crystal & space group & method & crystallographic density Dx [g cm⁻³] & formation energy with respect to competing phases [meV per atom] & DOS at EF [per eV per atom] \\
\hline
HoMgPd & P-62m, hexagonal & r2SCAN & 7.72 & -14 & 0.73 \\